Formula & Space group & Case & Theory & Result \\
\hline
La2Pd2In & P4/mbm & (100) surface, 11.7 Å film & DFT (PBEsol) & density of electronic states g(E) within roughly 0.2 eV on either side of the Fermi level 0.710 states/eV per atom \\
Co3Pt4Cu & P4/mmm, no. 123 & - & optB88-vdW & density of electronic states g(E) within roughly 0.2 eV on either side of the Fermi level 1.002 states/eV per atom; spin polarization near EF -58.82 %; largest on-site spin moment 1.866 μB \\
Hf3RhCo2 & Cmmm & (100) surface, 9.0 Å film & DFT (PBEsol) & density of electronic states g(E) within roughly 0.2 eV on either side of the Fermi level 0.699 states/eV per atom \\
BeCu & Pm-3m & (110) surface, 9.4 Å film & DFT (PBEsol) & density of electronic states g(E) within roughly 0.2 eV on either side of the Fermi level 0.265 states/eV per atom \\